We ran r2SCAN+rVV10 on an unsupported 10-cation-layer (111) slab cleaved from ferroelectric o-HfO₂ (Pca21) (polar axis [001], no adsorbates) (remark: not checked against measurements) and found that its mean cation Bader charge QB in cation layer 1 from the positively polarised surface is 2.63 e, its mean cation Bader charge QB in cation layer 2 from the positively polarised surface is 2.66 e, its mean cation Bader charge QB in cation layer 3 from the positively polarised surface is 2.66 e, its mean cation Bader charge QB in cation layer 4 from the positively polarised surface is 2.66 e, its mean cation Bader charge QB in cation layer 5 from the positively polarised surface is 2.66 e and its mean cation Bader charge QB in cation layer 6 from the positively polarised surface is 2.66 e.